Computed values

Calculations on tetragonal HfNi4P2 (No. 136) with vdW-DF3-opt1 yield a density of electronic states g(E) within roughly 0.4 eV on either side of the Fermi level of 0.675 states/eV per atom. With HSE03, we obtain for C14 Laves phase ScTc2 (No. 194) a density of electronic states g(E) within roughly 0.4 eV on either side of the Fermi level of 0.733 states/eV per atom. With optPBE-vdW, we obtain for tetragonal NbRu a density of electronic states g(E) within roughly 0.4 eV on either side of the Fermi level of 1.167 states/eV per atom. With MS1, we obtain for a Bi atom occupying a Ge lattice site in rhombohedral Ca4Ag3Ge (No. 166) (1 out of 4) a density of electronic states g(E) within roughly 0.4 eV on either side of the Fermi level of 0.440 states/eV per atom. With optB88-vdW, we obtain for a Ta atom occupying a Ti lattice site in cubic Ti6Ir7Al16 (No. 225) (1 out of 6) a density of electronic states g(E) within roughly 0.4 eV on either side of the Fermi level of 0.450 states/eV per atom. Calculations on NbV2Ga2 (C2/m) with rev-vdW-DF2 yield a density of electronic states g(E) within roughly 0.4 eV on either side of the Fermi level of 0.705 states/eV per atom. Calculations on an Ag atom occupying a Co lattice site in L21 Co2FeAl (dopant: Ag, 6.25%) with r2SCAN meta-GGA yield a density of electronic states g(E) within roughly 0.4 eV on either side of the Fermi level of 0.256 states/eV per atom, a degree of spin polarisation around EF of 33.30 %, a total spin magnetic moment of the cell of 42 μ_B and a highest spin moment of any atom of 3.019 μ_B. With r2SCAN meta-GGA, we obtain for an In atom occupying a Hg lattice site in monoclinic Cu2HgGeSe2Te2 (No. 5) (1 out of 4) a density of electronic states g(E) within roughly 0.4 eV on either side of the Fermi level of 0.179 states/eV per atom. Calculations on a Pb atom occupying an Au lattice site (site 4 of 4) in orthorhombic Ba2Au5As3 (No. 21) (1 out of 15) with HSE03 yield a density of electronic states g(E) within roughly 0.4 eV on either side of the Fermi level of 0.323 states/eV per atom. With r²SCAN+rVV10, we obtain for a neutral Cr vacancy in V4CrFe3 (P4/mmm) (32-atom cell) (remark: doubtful) a density of electronic states g(E) within roughly 0.4 eV on either side of the Fermi level of 0.767 states/eV per atom, a degree of spin polarisation around EF of 2.52 %, a total spin magnetic moment of the cell of 5.279 μ_B and a highest spin moment of any atom of 2.590 μ_B. With GGA-PBEsol, we obtain for neutral H at an interstitial site in hexagonal Zr4AuSnC2 (No. 187) (supercell of 32 atoms) a density of electronic states g(E) within roughly 0.4 eV on either side of the Fermi level of 0.502 states/eV per atom. With GGA-PBEsol, we obtain for rhombohedral CaPtAl2 (No. 160) a density of electronic states g(E) within roughly 0.4 eV on either side of the Fermi level of 0.412 states/eV per atom. Calculations on a Ru atom occupying an Ir lattice site in tetragonal Ba2IrBiN (No. 123) (1 out of 6) with HSE06 hybrid DFT yield a density of electronic states g(E) within roughly 0.4 eV on either side of the Fermi level of 0.270 states/eV per atom. With GGA-PBEsol, we obtain for an Y atom occupying a Ca lattice site in tetragonal Ca2RuIr3Si4 (No. 115) (1 out of 8) a density of electronic states g(E) within roughly 0.4 eV on either side of the Fermi level of 0.465 states/eV per atom. Calculations on Ge7SiC4 (P3m1) with rev-vdW-DF2 yield a density of electronic states g(E) within roughly 0.4 eV on either side of the Fermi level of 0.181 states/eV per atom. Calculations on a Li atom occupying a Pd lattice site in cubic Pd6Cu2B (No. 225) (1 out of 24) with GGA-PBEsol (remark: doubtful) yield a density of electronic states g(E) within roughly 0.4 eV on either side of the Fermi level of 0.556 states/eV per atom.